{"compound": "ordered Sn0.25Ge0.5Si0.25SeS", "space_group": "No. 3", "method": "LAK", "remark": "doubtful: it includes the strain energy of another functional's geometry", "energy of mixing from SnGe2SiSe8 and SnGe2SiS8 in the P2 structure [meV/atom]": 6.288}
{"compound": "cubic strontium titanate", "space_group": "No. 221", "system": "gadolinium-on-titanium substitution, 25% Gd", "method": "optB86b-vdW+U", "remark": "doubtful", "net spin moment of the cell [μB]": 6.129, "largest spin moment on one atom [μB]": 6.791}